DFT results

At the rev-vdW-DF2 level, the elementary step WF6* + Al* → WF5* + AlF* on W(110) (remark: the saddle is only one stage's, and another may be higher; DFT didn't follow the whole path) shows a length of the breaking W-F bond in the transition state of 1.93 Å, a F···Al distance in the TS geometry (bond making) of 2.48 Å, an imaginary frequency of the transition state (magnitude, rigid slab) of 46 cm^-1, a net QTAIM charge on the adsorbate in the transition state of -0.09 e and a ΔZPE‡ (forward) of -0.01 eV.